Computed values

LiCa2CuO4 (P4/mmm, #123)
functional: BEEF-vdW
electron band mass: 1.23 mₑ